First-principles data

At the GGA-PBEsol level, Zr3O (P6322) (+0.5% biaxial strain in the (10-10) plane) shows an energy relative to the unstrained structure of 0.524 meV per atom and an avg. in-plane stress (+ = tension) of 1.071 GPa.